DFT results

the reaction CHCHCHCHCHO* + O* → CHCHCHCCHO* + OH* on Ir(111) by harmonic transition-state theory on optB88-vdW//rev-vdW-DF2 (remark: the same calculation in rev-vdW-DF2 missed its lab check on barriers) -> log₁₀(k_1/s⁻¹), forward step, per site with θ = 1 for each adsorbed reactant, T = 200 °C 2.0, log₁₀(k_1/s⁻¹), forward step, per site with θ = 1 for each adsorbed reactant, T = 300 °C 4.0, log₁₀(k_1/s⁻¹), forward step, per site with θ = 1 for each adsorbed reactant, T = 400 °C 5.5, log10 of the reverse rate constant in s⁻¹ at 300 °C, per site at unit coverages 3.7
reaction Ni(CH2CHCH2)* → Ni* + CH2CHCH2* on Ni-terminated δ-Ni2Si(100) (axes b < a < c) by harmonic transition-state theory on RPBE//rev-vdW-DF2 (remark: the saddle has no imaginary mode on a rigid slab) -> log₁₀ of the forward rate constant k_f (s⁻¹) at 200 °C 10.6, log₁₀ of the forward rate constant k_f (s⁻¹) at 300 °C 11.0, log₁₀ of the forward rate constant k_f (s⁻¹) at 400 °C 11.3, log10 of the reverse rate constant in s⁻¹ at 300 °C, per site at unit coverages 9.9
*CH3CH2CH2C → *CH3CH2CHC + *H over Co(0001) by harmonic transition-state theory on rev-vdW-DF2 (remark: this method missed its lab check on barriers) -> log₁₀ of the forward rate constant k_f (s⁻¹) at 200 °C 8.5, log₁₀ of the forward rate constant k_f (s⁻¹) at 300 °C 9.3, log₁₀ of the forward rate constant k_f (s⁻¹) at 400 °C 9.8, log10 of the reverse rate constant in s⁻¹ at 300 °C, per site at unit coverages 8.2
*SiICH3 → *CH3 + *SiI on the Si-terminated (112) facet of tetragonal-phase WSi2 by harmonic transition-state theory on RPBE//rev-vdW-DF2 (remark: the surface itself rearranges; a much lower path may exist) -> log₁₀ of the forward rate constant k_f (s⁻¹) at 200 °C -1.0, log₁₀ of the forward rate constant k_f (s⁻¹) at 300 °C 1.4, log₁₀ of the forward rate constant k_f (s⁻¹) at 400 °C 3.1, log10 of the reverse rate constant in s⁻¹ at 300 °C, per site at unit coverages -1.5
CH2CCHCCH* dissociation to CHCCHCCH* + H* on Si-terminated PtSi(011) (cell axes ordered b < a < c) by harmonic transition-state theory on rev-vdW-DF2 (remark: this method missed its lab check on barriers) -> log₁₀ of the forward rate constant k_f (s⁻¹) at 200 °C -3.6, log₁₀ of the forward rate constant k_f (s⁻¹) at 300 °C -0.7, log₁₀ of the forward rate constant k_f (s⁻¹) at 400 °C 1.4, log10 of the reverse rate constant in s⁻¹ at 300 °C, per site at unit coverages 0.3, log10 of the reaction probability per incident gas molecule at 300 °C 0.0
the reaction Co(CO)3(NO)* → Co(CO)3* + NO* on Co/Si-terminated CoSi(100) precovered with 6.8 Cl per nm², 1.17 nm² cell by harmonic transition-state theory on r²SCAN+rVV10//rev-vdW-DF2 (remark: the same calculation in rev-vdW-DF2 missed its lab check on clean surfaces' barriers; the surface itself rearranges; a bond is so stretched that an adsorbate may be little more than its pieces; the layer rearranges into a higher form than its reference, and a lower one may exist; the slab's lower magnetic state isn't used; may be too fast, as any rise to the separated fragments isn't counted) -> log₁₀ of the forward rate constant k_f (s⁻¹) at 200 °C -2.0, log₁₀ of the forward rate constant k_f (s⁻¹) at 300 °C 0.6, log₁₀ of the forward rate constant k_f (s⁻¹) at 400 °C 2.4
the reaction Ta(CH3)3Cl2* + AlI3* → Ta(CH3)3Cl* + AlClI3* on Al-terminated Al3Ta(110) by harmonic transition-state theory on optB88-vdW//rev-vdW-DF2 (remark: the same calculation in rev-vdW-DF2 missed its lab check on barriers; an adsorbed state has a lower form, perhaps behind a barrier; no saddle was found on the path; further bonds break past the saddle) -> log₁₀(k_1/s⁻¹), forward step, per site with θ = 1 for each adsorbed reactant, T = 200 °C 8.5, log₁₀(k_1/s⁻¹), forward step, per site with θ = 1 for each adsorbed reactant, T = 300 °C 9.7, log₁₀(k_1/s⁻¹), forward step, per site with θ = 1 for each adsorbed reactant, T = 400 °C 10.5
Ti(C2H5)Br3* → Ti(C2H4)Br3* + H* on the Al-terminated Al3Ti(110) surface by harmonic transition-state theory on optB88-vdW//rev-vdW-DF2 (remark: the same calculation in rev-vdW-DF2 missed its lab check on barriers) -> log₁₀ of the forward rate constant k_f (s⁻¹) at 200 °C -2.1, log₁₀ of the forward rate constant k_f (s⁻¹) at 300 °C 0.5, log₁₀ of the forward rate constant k_f (s⁻¹) at 400 °C 2.3, log10 of the reverse rate constant in s⁻¹ at 300 °C, per site at unit coverages 3.0
*HCOO → *HCO + *O over Mo(111) by harmonic transition-state theory on rev-vdW-DF2 (remark: this method missed its lab check on barriers) -> log₁₀ of the forward rate constant k_f (s⁻¹) at 200 °C 5.9, log₁₀ of the forward rate constant k_f (s⁻¹) at 300 °C 7.1, log₁₀ of the forward rate constant k_f (s⁻¹) at 400 °C 7.9, log10 of the reverse rate constant in s⁻¹ at 300 °C, per site at unit coverages 3.3
the reaction NHNH* → NHN* + H* on Ru(10-15) by harmonic transition-state theory on RPBE//rev-vdW-DF2 -> log₁₀ of the forward rate constant k_f (s⁻¹) at 200 °C 4.9, log₁₀ of the forward rate constant k_f (s⁻¹) at 300 °C 6.4, log₁₀ of the forward rate constant k_f (s⁻¹) at 400 °C 7.5, log10 of the reverse rate constant in s⁻¹ at 300 °C, per site at unit coverages 0.6, log10 of the reaction probability per incident gas molecule at 300 °C 0.0
AlHF2* → AlF2* + H* on the Al-terminated RuAl(100) surface by harmonic transition-state theory on RPBE//rev-vdW-DF2 -> log₁₀ of the forward rate constant k_f (s⁻¹) at 200 °C 1.9, log₁₀ of the forward rate constant k_f (s⁻¹) at 300 °C 3.9, log₁₀ of the forward rate constant k_f (s⁻¹) at 400 °C 5.3, log10 of the reverse rate constant in s⁻¹ at 300 °C, per site at unit coverages 8.6, log10 of the reaction probability per incident gas molecule at 300 °C 0.0
elementary step ScBr3* + AlH2* → AlH2Br* + ScBr2* on Al/Sc-terminated Al3Sc(111) by harmonic transition-state theory on rev-vdW-DF2 (remark: this method missed its lab check on barriers) -> log₁₀(k_1/s⁻¹), forward step, per site with θ = 1 for each adsorbed reactant, T = 200 °C -3.3, log₁₀(k_1/s⁻¹), forward step, per site with θ = 1 for each adsorbed reactant, T = 300 °C -0.5, log₁₀(k_1/s⁻¹), forward step, per site with θ = 1 for each adsorbed reactant, T = 400 °C 1.4, log10 of the reverse rate constant in s⁻¹ at 300 °C, per site at unit coverages 8.8
the reaction SiH2F* → SiH2* + F* on Si-terminated Mo3Si(110) by harmonic transition-state theory on RPBE//rev-vdW-DF2 -> log₁₀ of the forward rate constant k_f (s⁻¹) at 200 °C 8.1, log₁₀ of the forward rate constant k_f (s⁻¹) at 300 °C 8.8, log₁₀ of the forward rate constant k_f (s⁻¹) at 400 °C 9.4, log10 of the reverse rate constant in s⁻¹ at 300 °C, per site at unit coverages 8.9
hydrogen abstraction from NH3* by hfac* yielding NH2* and Hhfac* on the (111) face of rhodium, Hhfac: hexafluoroacetylacetone (enol), hfac: hexafluoroacetylacetonate by harmonic transition-state theory on r²SCAN+rVV10//rev-vdW-DF2 (remark: the same calculation in rev-vdW-DF2 missed its lab check on barriers; a lower minimum lies just before the saddle; the slab's lower magnetic state isn't used) -> log₁₀(k_1/s⁻¹), forward step, per site with θ = 1 for each adsorbed reactant, T = 200 °C 3.6, log₁₀(k_1/s⁻¹), forward step, per site with θ = 1 for each adsorbed reactant, T = 300 °C 5.1, log₁₀(k_1/s⁻¹), forward step, per site with θ = 1 for each adsorbed reactant, T = 400 °C 6.2
decomposition of chemisorbed or physisorbed Rh(CH2CHCH2) to surface-bound Rh(CH2CHCH) and H on Al/Rh-terminated RhAl(110) by harmonic transition-state theory on RPBE//rev-vdW-DF2 -> log₁₀ of the forward rate constant k_f (s⁻¹) at 200 °C 3.1, log₁₀ of the forward rate constant k_f (s⁻¹) at 300 °C 4.7, log₁₀ of the forward rate constant k_f (s⁻¹) at 400 °C 5.9, log10 of the reverse rate constant in s⁻¹ at 300 °C, per site at unit coverages 8.6
SiH2Br2* → SiHBr2* + H* on the Si-terminated TaSi2(10-12) surface by harmonic transition-state theory on optB88-vdW//rev-vdW-DF2 (remark: the same calculation in rev-vdW-DF2 missed its lab check on barriers; it probably has a faster way to split) -> log₁₀ of the forward rate constant k_f (s⁻¹) at 200 °C 13.0, log₁₀ of the forward rate constant k_f (s⁻¹) at 300 °C 13.1, log₁₀ of the forward rate constant k_f (s⁻¹) at 400 °C 13.1, log10 of the reverse rate constant in s⁻¹ at 300 °C, per site at unit coverages 9.2, log10 of the reaction probability per incident gas molecule at 300 °C 0.0